First-principles data

## ZrNi5Si in P4/mmm, Pt substituting for Ni (12-fold site), 1 in 20
SOGGA11 results
substitution energy: -1.0 eV

## (11-20) Rb1 Sc1 Te2 surface in R-3m, #166, film 10.6 angstroms in thickness
HISS results
computed band gap: 2.1 eV

## VSiTe in P4/nmm, sheet, 1 layer
rVV10 results
work function: 4.6 eV

## Bi1 La2 Sb3 Y2 in I4/mmm, #139
MACE-MPA-0 (machine-learned potential) results
formation energy: -1.1 eV per atom

## (100) Cs1 S2 Se1 Ti1 surface in P-1, #2, film 10.8 angstroms in thickness
HSEsol+SOC results
ionization energy: 5.5 eV

## Pb3Sn2SeTe4 in I4/mmm, (100) surface, 8.9 Å film
BEEF-vdW results
remark: doubtful: it includes the strain energy of another functional's geometry
surface energy: 0.2 J/m²

## Ge8S3Se5 in P1
GW (G0W0@r2SCAN) results
computed widest gap near the Fermi level: 1.473 eV
computed gap between filled and empty levels: 1.473 eV

## Ba3PAs in Cmmm, Se substituting for As (4-fold site), 1 in 6
r2SCAN results
computed gap between filled and empty levels: 0.000 eV

## MgAl2O4 in Cmcm, Sb substituting for Mg, 1 in 10
HSE06 results
computed widest gap near the Fermi level: 3.142 eV
computed gap between filled and empty levels: 1.760 eV
net spin moment of the cell: 1 μB
largest spin moment on one atom: 0.202 μB

## (100) K2 Mg1 Sn1 Te4 surface in I-42m, #121, film 12.8 angstroms in thickness
PBEsol+D3(BJ) results
remark: doubtful: it includes the strain energy of another functional's geometry
surface energy: 0.5 J/m²

## Ni2 Sb2 Sr1 in P4/nmm, #129, neutral Ni vacancy (4-fold site), 30-atom host supercell
r2SCAN+rVV10 results
density of states within about 0.4 eV of the Fermi level: 0.567 states/eV per atom

## (010) As1 Cd1 Na1 surface in Pnma, #62, film 8.9 angstroms in thickness
PET-MAD-S 1.6 (machine-learned potential) results
surface energy: 0.5 J/m²

## Al2 S2 Se1 in I4_1md, #109
r2SCAN results
formation energy: -1.2 eV per atom

## CaGeO3 wollastonite, Ag substituting for Ca (site 3 of 3), 1 of 6 replaced
r2SCAN results
lattice constant a: 7.287 Å
lattice constant b: 7.540 Å
lattice constant c: 8.078 Å
mean distance from the doped site to its 6 nearest neighbours: 2.379 Å
change in volume per atom: -0.538 %

## MnPt2Zn8 in Immm, (010) surface, 10.5 Å film
HSE06 results
remark: not the ground state
work function: 4.3 eV

## Ta5Sn in Cmmm, (010) surface, 20.5 Å film
PBEsol results
surface energy: 3.2 J/m²

## (111) CaF2-type UN2 surface, film 9.0 angstroms in thickness
HSE06 results
ionization energy: 6.0 eV

## F6 Ga1 Na1 Sr1 in P312, #149
AM05 results
computed widest gap near the Fermi level: 6.262 eV
computed gap between filled and empty levels: 6.262 eV

## (100) As2 Ga4 In1 Sb3 surface in I-4m2, #119, film 8.5 angstroms in thickness
HISS results
electron affinity: 3.9 eV

## (100) perovskite NaCoF3 surface, film 8.4 angstroms in thickness
HSEsol results
remark: not the ground state
magnetic moment: 0.6 μB per atom

## (001) Au2 Pd1 Sn2 surface in C2/c, #15, film 9.8 angstroms in thickness
HISS results
remark: doubtful: it includes the strain energy of another functional's geometry
surface energy: 0.8 J/m²

## TiCoNiCu in P4mm
r2SCAN results
magnetic moment: 0.1 μB per atom

## (100) In1 S1 Y3 surface in Cmcm, #63, film 3.9 angstroms in thickness
r2SCAN results
mean distance to the nearest neighbour: 2.753 Å
distance between the film's outermost nuclei: 2.718 Å
shortest distance between two atoms: 2.613 Å

## (100) I5 Li1 Na4 surface in Immm, #71, film 8.9 angstroms in thickness
r2SCAN results
ionization energy: 6.0 eV